First-principles data

Formula  Symmetry  Case  Functional  DOS within ~0.4 eV of EF [states/eV per atom]
ZrCuSiAs  P4/nmm  neutral Cu-on-Si antisite, 32-atom cell  GGA-PBEsol  0.240
vulcanite copper monotelluride  Pmmn, orthorhombic  neutral Cu-site vacancy, 32-atom host supercell  DFT-LDA  0.434
cubic NiCuSi  F-43m, cubic  Ag atom occupying a Cu lattice site, sublattice concentration 1/8  optB88-vdW  0.469
HfZrCN  R3m  neutral Zr vacancy, 28-atom cell  GGA-PBE  0.163
HfTi3Si4  Pm  -  r²SCAN  0.352
trigonal Ti3S5Se  P3m1, trigonal  -  r2SCAN+D3(BJ)  0.150
Ni2AlIn5  P2/m  -  GGA-PBE  0.450
Al2NP  R-3m  neutral Al-on-P antisite, 28-atom cell  GGA-PBEsol  0.157